DFT-r2SCAN run on ZnPd12Hf3 (P4/mmm) finished: spectral reflectance R(λ) at 450 nm = 62 %, spectral reflectance R(λ) at 550 nm = 61 %, spectral reflectance R(λ) at 633 nm = 57 %, spectral reflectance R(λ) at 650 nm = 55 %
DFT-r2SCAN run on Bi3Ni2 (R-3c) finished: spectral reflectance R(λ) at 450 nm = 64 %, spectral reflectance R(λ) at 550 nm = 61 %, spectral reflectance R(λ) at 633 nm = 63 %, spectral reflectance R(λ) at 650 nm = 64 %
DFT-r2SCAN run on CuGeSiP3 (Cm) finished: spectral reflectance R(λ) at 450 nm = 44 %, spectral reflectance R(λ) at 550 nm = 43 %, spectral reflectance R(λ) at 633 nm = 40 %, spectral reflectance R(λ) at 650 nm = 40 %
DFT-r2SCAN run on LaYB12 (P4/mmm) finished: spectral reflectance R(λ) at 450 nm = 26 %, spectral reflectance R(λ) at 550 nm = 18 %, spectral reflectance R(λ) at 633 nm = 6 %, spectral reflectance R(λ) at 650 nm = 6 %
DFT-r2SCAN run on ZnMg11La (C2/m) finished: spectral reflectance R(λ) at 450 nm = 75 %, spectral reflectance R(λ) at 550 nm = 76 %, spectral reflectance R(λ) at 633 nm = 78 %, spectral reflectance R(λ) at 650 nm = 78 %
DFT-r2SCAN run on Ga2Ru2Sc (P4/mbm) finished: spectral reflectance R(λ) at 450 nm = 43 %, spectral reflectance R(λ) at 550 nm = 58 %, spectral reflectance R(λ) at 633 nm = 58 %, spectral reflectance R(λ) at 650 nm = 58 %
DFT-r2SCAN run on Nb3Ru2Ir (Cmmm) finished: spectral reflectance R(λ) at 450 nm = 60 %, spectral reflectance R(λ) at 550 nm = 63 %, spectral reflectance R(λ) at 633 nm = 61 %, spectral reflectance R(λ) at 650 nm = 60 %
DFT-r2SCAN run on Y6C2NSe3 (C2/m) finished: spectral reflectance R(λ) at 450 nm = 28 %, spectral reflectance R(λ) at 550 nm = 30 %, spectral reflectance R(λ) at 633 nm = 29 %, spectral reflectance R(λ) at 650 nm = 29 %
DFT-r2SCAN run on Rh4AuIn5 (P4/mmm) finished: spectral reflectance R(λ) at 450 nm = 45 %, spectral reflectance R(λ) at 550 nm = 51 %, spectral reflectance R(λ) at 633 nm = 53 %, spectral reflectance R(λ) at 650 nm = 53 %
DFT-r2SCAN run on Al6AuPtLa2 (P4mm) finished: spectral reflectance R(λ) at 450 nm = 52 %, spectral reflectance R(λ) at 550 nm = 55 %, spectral reflectance R(λ) at 633 nm = 59 %, spectral reflectance R(λ) at 650 nm = 59 %
DFT-r2SCAN run on Zn7CuCa2 (P-4m2) finished: spectral reflectance R(λ) at 450 nm = 71 %, spectral reflectance R(λ) at 550 nm = 83 %, spectral reflectance R(λ) at 633 nm = 84 %, spectral reflectance R(λ) at 650 nm = 84 %
DFT-r2SCAN run on SnNi2Hf2 (Cmmm) finished: spectral reflectance R(λ) at 450 nm = 48 %, spectral reflectance R(λ) at 550 nm = 46 %, spectral reflectance R(λ) at 633 nm = 44 %, spectral reflectance R(λ) at 650 nm = 45 %
DFT-r2SCAN run on RhBe (Pm-3m) finished: spectral reflectance R(λ) at 450 nm = 36 %, spectral reflectance R(λ) at 550 nm = 59 %, spectral reflectance R(λ) at 633 nm = 76 %, spectral reflectance R(λ) at 650 nm = 78 %
DFT-r2SCAN run on Er3Cu4Ge4 (Immm) finished: spectral reflectance R(λ) at 450 nm = 47 %, spectral reflectance R(λ) at 550 nm = 44 %, spectral reflectance R(λ) at 633 nm = 48 %, spectral reflectance R(λ) at 650 nm = 49 %
r²SCAN+rVV10 run on BiLaSe (P4/nmm) finished: spectral reflectance R(λ) at 450 nm = 35 %, spectral reflectance R(λ) at 550 nm = 42 %, spectral reflectance R(λ) at 633 nm = 37 %, spectral reflectance R(λ) at 650 nm = 40 %
r²SCAN+rVV10 run on Bi4PtPdSr2 (Amm2) finished: spectral reflectance R(λ) at 450 nm = 40 %, spectral reflectance R(λ) at 550 nm = 46 %, spectral reflectance R(λ) at 633 nm = 50 %, spectral reflectance R(λ) at 650 nm = 51 %
DFT-r2SCAN run on Ir2WTa (Pmma) finished: spectral reflectance R(λ) at 450 nm = 56 %, spectral reflectance R(λ) at 550 nm = 51 %, spectral reflectance R(λ) at 633 nm = 50 %, spectral reflectance R(λ) at 650 nm = 50 %
DFT-r2SCAN run on Fe6ZnGe6 (P6/mmm) finished: spectral reflectance R(λ) at 450 nm = 52 %, spectral reflectance R(λ) at 550 nm = 55 %, spectral reflectance R(λ) at 633 nm = 55 %, spectral reflectance R(λ) at 650 nm = 56 %
DFT-r2SCAN run on BaAgGe (Pmma) finished: spectral reflectance R(λ) at 450 nm = 45 %, spectral reflectance R(λ) at 550 nm = 40 %, spectral reflectance R(λ) at 633 nm = 35 %, spectral reflectance R(λ) at 650 nm = 35 %
DFT-r2SCAN run on Sn6Rh4Y (I-42m) finished: spectral reflectance R(λ) at 450 nm = 52 %, spectral reflectance R(λ) at 550 nm = 49 %, spectral reflectance R(λ) at 633 nm = 47 %, spectral reflectance R(λ) at 650 nm = 47 %
DFT-r2SCAN run on Nb2ZrC3 (Immm) finished: spectral reflectance R(λ) at 450 nm = 32 %, spectral reflectance R(λ) at 550 nm = 30 %, spectral reflectance R(λ) at 633 nm = 37 %, spectral reflectance R(λ) at 650 nm = 39 %
DFT-r2SCAN run on AuPd5Zr6 (C2/m) finished: spectral reflectance R(λ) at 450 nm = 39 %, spectral reflectance R(λ) at 550 nm = 52 %, spectral reflectance R(λ) at 633 nm = 61 %, spectral reflectance R(λ) at 650 nm = 62 %
DFT-r2SCAN run on CuPdLaSi2 (I-4m2) finished: spectral reflectance R(λ) at 450 nm = 41 %, spectral reflectance R(λ) at 550 nm = 43 %, spectral reflectance R(λ) at 633 nm = 46 %, spectral reflectance R(λ) at 650 nm = 47 %
DFT-r2SCAN run on AlPdHf2 (P4/nmm) finished: spectral reflectance R(λ) at 450 nm = 43 %, spectral reflectance R(λ) at 550 nm = 52 %, spectral reflectance R(λ) at 633 nm = 55 %, spectral reflectance R(λ) at 650 nm = 56 %